DFT results

Within DFT (r2SCAN), orthorhombic Pt2Cu2P (No. 37) is found to have a 450 nm reflectance of 47 %, a 550 nm reflectance of 47 %, a 633 nm reflectance of 45 % and a 650 nm reflectance of 45 %.